Calculated properties

amorphous InGaZnO4 of low density (5.53 g/cm³), Ga atom (bonded to 5 O; 2.42 Å from the defect) at two interstitial H from a split H2 (charge 0; as one H on metal and a hydroxyl; the metals nearest to either H are Zn at 1.6 Å, Ga at 2.4 Å, Zn at 2.5 Å, Ga at 2.6 Å and Zn at 2.7 Å) by HSE06 on r2SCAN geometries (remark: such values missed their lab check; a learned potential made the glass) -> C_Q(⁷¹Ga) 19.5 MHz
SiO2 on a Si(001) substrate, Si dangling bond (backed by three Si, a centre of the Pb family) near the interface, 0.9 Å into the Si from interface 1, total charge 0, reaction: Si-H + H′2 → Si-H′ + HH′ by r2SCAN + harmonic transition-state theory (remark: one path at one site in one model; only H's modes are counted; no tunnelling; the same calculation in HSE06 missed its lab check) -> k_f,H/k_f,D at 125 °C 2.3, k_f,H/k_f,D at 400 °C 2.2, KIE (k_H/k_D) of the reverse reaction at 125 °C 2.5, KIE (k_H/k_D) of the reverse reaction at 400 °C 2.2
Ir atom dissolved interstitially in amorphous Ga2O3, charge state +1, E_F at midgap, averaged over the lowest-energy site of each cell by DD-PBE0 on r2SCAN geometries (remark: not checked against measurements; a learned potential made the glass) -> E_sol (ref. free Ir atom) -5.15 eV
amorphous SiO2 with a surface OH density of 4.1 nm⁻², band of the antisymmetric Si-C stretch of CH3 bonded to Si (mixed with the skeletal bend at Si bonded to two C, Cl and O; one mode per cell) at the reacting site after the step O-H* + SiMe3Cl → O-SiMe2Cl* + CH4, cell area 1.5 nm² by DFT-PBEsol (remark: one small patch, and a learned potential made the glass; the product may have lower forms) -> average length of the stretching bonds 1.848 Å
4H-carborundum [#186], Be substituting for C, 4H polytype, charge -1, spin 1/2, on the quasi-cubic site of C, about Cs symmetry, nucleus: Si with 4 C at 1.88 to 1.90 Å, 4.76 Å from the atom with the most spin, mean of 2 alike by DFT-HSE06 (remark: rough, as it's sensitive to the k-mesh; the isotropic part lacks core polarization) -> ²⁹Si A-tensor principal component of least magnitude -0.27 MHz, ²⁹Si principal hyperfine coupling constant (intermediate in magnitude) -0.74 MHz, largest-magnitude principal value of the ²⁹Si hyperfine tensor -8.64 MHz
ScF3(100), fivefold site, ligand transfer F* + TiCl4 → Cl* + TiFCl3, which hands Cl to a top Sc atom (originally bonded to 5 F; already with 1 Cl in place of as many F), 1.62 nm² surface cell by RPBE//r2SCAN+rVV10 (remark: r2SCAN+rVV10 missed its lab check on barriers; a higher saddle may lie on the way; a lower path may exist; other bonds change too; the saddle covers only part of the step) -> activation energy E_a, referenced to the adsorbed state 0.14 eV, ΔE_TS (relative to the separated reactants) 0.19 eV, overall barrier including desorption (largest rise from any state to a later one) 0.19 eV
stibnite antimony(III) sulfide [#62], P substituting for S, Wyckoff position 4c, coordinated by 3 Sb at an average distance of 2.72 Å by DD-RSH-CAM (remark: an unsure finite-size correction; this method missed its lab check) -> transition level ε(5+/-) measured from the VBM 0.69 eV, transition level ε(5+/-) measured down from the CBM 1.12 eV
clean Ge(001)-(2×1) under −3.0% biaxial strain, neutral Se atom on Ge's site, 1.20 nm² surface cell by r2SCAN+rVV10 (remark: this method missed its lab check; includes a rearrangement of the surface; may include the trapping of the dopant's carrier) -> segregation energy from layer 9 to layer 4 (beneath a dimer row), negative if favorable -1.01 eV
elemental iron [#229], cleavage fracture on a (100) plane decorated with Si_Fe substitutional defects, 1 Si per 4 primitive in-plane unit cells (planar density 3.22 × 10¹⁴ cm⁻²), electrically neutral cell, fracture plane between layers initially 1.39 Å apart by r2SCAN on rescaled PBEsol geometries (remark: not checked against measurements) -> relaxed W_sep (total for the two surfaces) 4.68 J/m²
m-hafnium dioxide, S–Zr defect pair (S_O–Zr_Hf), lowest-energy configuration for each charge state by DFT-r2SCAN (remark: not checked against measurements) -> relaxation volume for q = +2, E_F at the VBM 7.2 Å^3, relaxation volume for q = +2, E_F at the CBM 8.9 Å^3, slope of defect formation energy vs. (001) biaxial tensile strain, charge state +2, Fermi level at VBM -210 meV/%, dE_f/dε (uniaxial stress ∥ [100], tensile ε > 0, q = +2, E_F = E_VBM) -10 meV/%
the aqueous cleavage of the Ti-O bond of Ti(OH)2F-OTi(OH)3 (a cluster model of TiO2) by HF with H3O⁺, 3 further explicit waters, etchant at 1 mol/L, its parts already together, a path on which the metal first binds the new group by LC-ωPBE-D3(BJ)/SMD//B3LYP-D4 (remark: this method missed its lab check; includes the metal's uptake of water; the metal may hold too few waters; forms with a further bridge, which can be much lower, were left out) -> G(reactant complex) − G(separated reactants) at 25 °C -41.1 kJ mol⁻¹, ΔG‡(TS1) vs. separated reactants (Ti–F formation + H transfer, 25 °C) -9.9 kJ mol⁻¹, Gibbs free energy of the intermediate (bond intact, new non-water ligand on the metal) relative to the separated reactants at 25 °C -79.9 kJ mol⁻¹, relative free energy of TS2 at 25 °C (Ti-O cleavage, separated reactants taken as zero) -33.9 kJ mol⁻¹, relative free energy of the product complex (PC) at 25 °C, with the sum of the isolated reactants set to zero -48.1 kJ mol⁻¹
N-substituted o-HfO2 (Pca2₁, polar) with N on 3.12% of anion sites and compensating vacancies on 1.56% of O sites, (111) film, biaxial strain of -2%, Hf32O61N2 cell, homogeneous reversal via Pbcm in which oxygen passes through the cation planes by DFT (LDA) (remark: the same calculation in r2SCAN+rVV10 missed its lab check; real films switch at far lower fields) -> intrinsic switching field from the maximum slope of the energy path, forward 20.8 MV/cm, E_c (intrinsic, max. path slope, backward) 20.9 MV/cm
O monovacancy near the interface of ZnO(11-20) capped with amorphous Al2O3, in the ZnO, 0.5 Å away from interface 1 by DFT-HSE06 (remark: one site in one model; a metastable level; this method missed its lab check) -> energy of the +2/+1 transition level relative to the valence-band edge of ZnO 2.32 eV, energy of the +1/0 transition level relative to the valence-band edge of ZnO 1.93 eV
nickel disilicide [#225], Au substituting for Si by optB86b-vdW on r2SCAN geometries (remark: not checked against measurements) -> dissolution energy of Au with elemental bulk Au and Si as reference states 0.10 eV
gaseous Ru(NH2)2Cl2(CO)2 by ωB97M-V//ωB97X-D3(BJ) -> GS spin multiplicity 1
Os2Al3 [I4/mmm], free-standing 0.99 nm diameter [110] nanowire, 25 atoms per repeat, as Al15Os10 by PBEsol + non-self-consistent spin-orbit coupling on rescaled r2SCAN geometries (remark: partly reconstructed from the ideal cut; functionals differ widely on its moments) -> N(E_F) 0.692 states/(eV atom)
dipalladium silicide [#189], isolated [0001] wire in vacuum, 1.24 nm in diameter,, longitudinal transport at 300 K, one 30-atom Pd20Si10 unit per period by PBEsol on rescaled r2SCAN geometries (remark: not checked against measurements) -> conductance in the ballistic limit 4.55 G₀, ballistic conductance per unit cross-sectional area 0.295 ×10¹⁵ S/m², Sharvin conductance per unit area relative to the bulk value 0.618, σ/σ_bulk in the constant relaxation time approximation with τ = τ_bulk 0.365
adsorbed AlH3I → adsorbed AlH3 + adsorbed I on θ-CuAl2(101) with Al/Cu termination by r2SCAN+rVV10//rev-vdW-DF2 (remark: this method puts whole depositions too far uphill) -> Δ_rE for separately adsorbed species -0.31 eV
the aqueous cleavage of the W-O bond of WO2(OH)-OWO2OH (a cluster model of WO3) by Cl⁻, 3 further explicit waters, etchant at 1 mol/L, a path on which the metal first binds the new group by PBE0-D3(BJ)/SMD//B3LYP-D4 (remark: this method missed its lab check; rough, as its top isn't a saddle; the metal has fewer neighbors than in many solids, so may react far more easily than its film; the metal may hold too few waters; ωB97M-V's barriers on metals are below measured ones; forms with a further bridge, which can be much lower, were left out) -> Gibbs free energy barrier at 25 °C (largest rise from the reactants or any preceding minimum) 46.0 kJ mol⁻¹, log₁₀(k_TST/s⁻¹) per bond (25 °C, [etchant] = 1 M) 4.7
GaP (F-43m) with S on 6.25% of the P sites (1.5×10²¹ cm⁻³), periodic array of neutral dopants, at the undoped r2SCAN lattice, no spin-orbit coupling by HSE06 on r2SCAN geometries (remark: this method missed its lab check; the sampled k-points may miss some valleys) -> E_F − E_V 2.590 eV, optical (conductivity) effective mass of electrons 0.414 mₑ, ω_p (unscreened) 2.27 eV
gaseous Zr(NEtMe), name: (ethylmethylamido)zirconium by G0W0@ωB97X-D3(BJ)//ωB97X-D3(BJ) (remark: not checked against measurements; a ground state's spin is unsure) -> binding energy of occupied level 13 counted down from the HOMO, degenerate levels counted once 19.4 eV, binding energy of occupied level 14 counted down from the HOMO, degenerate levels counted once 21.9 eV, binding energy of occupied level 15 counted down from the HOMO, degenerate levels counted once 24.1 eV, binding energy of occupied level 16 counted down from the HOMO, degenerate levels counted once 27.4 eV, binding energy of occupied level 17 counted down from the HOMO, degenerate levels counted once 36.2 eV, binding energy of occupied level 18 counted down from the HOMO, degenerate levels counted once 37.2 eV
surface step SiH2OC(CH3)(CHC(CH3)(O))* → SiHOC(CH3)(CHC(CH3)(O))* + H* on the Pt(111) surface by harmonic transition-state theory on r2SCAN+rVV10//rev-vdW-DF2 (remark: the same calculation in rev-vdW-DF2 missed its lab check on barriers; the saddle is mainly another motion than the bond's breaking) -> log10 k_f(200 °C) in s⁻¹ 12.5, log10 k_f(300 °C) in s⁻¹ 12.6, log10 k_f(400 °C) in s⁻¹ 12.6, log10 of the backward rate constant in site⁻¹ s⁻¹ at 300 °C and unit coverages 0.8
SiH2I2* dissociation to SiHI2* + H* on the (111) face of Si-terminated CoSi2 carrying 1.8 PF3 per nm², surface cell area 1.12 nm² by optB88-vdW//rev-vdW-DF2 (remark: the same calculation in rev-vdW-DF2 missed its lab check on clean surfaces' barriers; the clean surface's value is doubtful) -> transition-state energy relative to that on the clean surface, both referenced to the gas phase 0.07 eV
monoclinic zirconium oxide, N–Sc defect pair (N_O–Sc_Zr), charge -1, spin 1/2, on the O site with 4 Zr at a mean 2.21 Å, about C1 symmetry, nucleus: Sc with 6 O at 2.03 to 2.26 Å and 1 N at 2.56 Å, part of the defect, 2.56 Å from the atom with the most spin by r2SCAN on HSE06 geometries (remark: this charge is never the stable one) -> Voronoi spin population of the atom 0.021 electrons